Calculated properties

At the r2SCAN+rVV10 level, t-HfO2 (space group P42/nmc) co-doped with 6.25% Y and 6.25% Gd on cation sites plus 3.12% compensating V_O per O site (zero stress, one Hf28Y2Gd2O62 special quasirandom structure (SQS)) (remark: this method missed its lab check; the tetragonal cell is distorted, and is tetragonal only on average) shows a relative energy with respect to the ferroelectric Pca2_1 phase of -15.2 meV per formula unit. According to r2SCAN, a Ga vacancy near the interface of Al2O3 on In0.5Ga0.5As(001) with As surface termination (8.3 Å into the In0.5Ga0.5As from interface 1, the upper As-terminated (001) face of In0.5Ga0.5As against Al2O3, at a site bonded to 4 As, Fermi level at the VBM of In0.5Ga0.5As, against α-Ga) (remark: one site in one model; the defect moves or rebonds away from this site; not converged with the cell's size; not checked against measurements) has a formation energy for a defect charge of +1 of 2.72 eV. According to rev-vdW-DF2, inward diffusion of F at the Sc-terminated ScSi(010) surface (axes c < a < b, the most weakly bound atom of an adsorbed layer of 10.3 F atoms/nm² (6 per cell), with the others left on the surface, from its most stable site on the surface to that up to 2.15 Å deep) (remark: not checked against measurements; the saddle leads to a state with another adatom moved) has a ZPE-uncorrected overall barrier of 1.31 eV. At the r2SCAN+rVV10 level, the reaction Ga-O + H2S → Ga-SH + H-O of one molecule with one Ga-O bond in amorphous phase of Ga2O3 (for one 1.91 Å Ga–O bond chosen for its low-energy transition state, attacked Ga coordinated by 5 O, leaving O by 3 Ga, Ga–O–Ga angles 120° and 121° to that bond) (remark: barely checked against measurements; a learned potential made the glass; other bonds change too; probably about 0.2 eV too low, to judge by coupled cluster on molecules; the search is unsure in glasses with a metal; the attacked bond doesn't fully break) shows a transition-state energy relative to the gas-phase molecule and pristine glass of 0.57 eV and a barrier height from the molecule's lowest-energy configuration adjacent to the bond of 0.64 eV.